DFT results

K₃Nd(PO₄)₂ in P2₁/m; r²SCAN; high-frequency dielectric constant ε∞ (r2SCAN) 2.72
Cs₂RbYCl₆ in Fm-3m; r²SCAN; high-frequency dielectric constant ε∞ (r2SCAN) 2.42
BaCu₂GeSe₄ in P3₁21; r²SCAN; high-frequency dielectric constant ε∞ (r2SCAN) 8.69
Cu₂InGaS₄ in I-4; r²SCAN; high-frequency dielectric constant ε∞ (r2SCAN) 7.66